| formula | space group | case | theory | remark | formation energy with Fermi level in mid gap [eV] |
|---|---|---|---|---|---|
| zinc blende Ge$_{0.5}$Si$_{0.5}$ | F-43m, #216 | Ca incorporated on the Ge sublattice, under the most favorable growth conditions for the defect | r²SCAN with HSE06 band edges | further charges may be stable | 4.33 |